At the DFT (PBE) level, KNaLi2Se2 (space group P4mm, No. 99) (biaxial ε∥ = +2%, (001) plane) (remark: without LO-TO splitting) shows a top optical phonon of 366 cm⁻¹.